First-principles data

Within r2SCAN+SOC, cubic Mg-Zr-Cu compound MgZrCu4 (space group F-43m, no. 216) is found to have a calculated band gap of 0.00 eV.
rhombohedral ordered Ga0.4Al0.6As0.8P0.2 (space group R3m, no. 160) was studied in PET-OMat-S (machine-learned potential), where its bulk modulus equals 67 GPa.
CsCl-type iron monosilicide ((111)-plane biaxial strain: +2%) was studied in MS0, where its volume equals 10.3 Å³/atom.
rhombohedral germanium monotelluride was studied in HSEsol, where its calculated smallest direct gap equals 1.078 eV.